Computed values

Compound, Case, Functional, Remark, Result
copper solute at the Σ7 CSL symmetric tilt boundary (321)[-111] in fcc rhodium, "Rh-site substitution, d = 2.4 Å from the GB plane, GB area per solute 0.81 nm²", DFT (r2SCAN), this method missed its lab check, impurity segregation energy with respect to the substitutional position in bulk Rh (negative = attractive) -0.11 eV
bare Ru(0001), "reaction Hf(MeCp)2Me(OMe) → C14H19HfO* + H* (by C-H scission; Hf(MeCp)2Me(OMe) = methoxo(methyl)bis(methylcyclopentadienyl)hafnium) at a full inhibitor layer of butanethiol (bound by BuSH → C4H9S* + ½ H2; 5.7 per nm²), less one molecule per cell,, 1.57 nm² cell", r2SCAN+rVV10, not checked against measurements, "reaction energy with the products still adsorbed, referenced to the separated reactants 0.66 eV"
AlB2-type TaB2, -, hybrid DFT (HSE06), not checked against measurements, ρ₀λ product along a (constant mean free path approximation) 5.83 ×10⁻¹⁶ Ω m²; ρ₀λ product along c (constant mean free path approximation) 5.61 ×10⁻¹⁶ Ω m²; orientation-averaged ρ₀λ figure of merit in the constant-mean-free-path approximation 5.75 ×10⁻¹⁶ Ω m²
Si2Cl6(ads) → SiCl2SiCl3(ads) + Cl(ads) on Si-terminated TaSi2(10-12), -, RPBE//rev-vdW-DF2, "the reactant is unbound in this method, so this means little", "intrinsic activation energy of the surface step, from the adsorbed reactant 0.74 eV"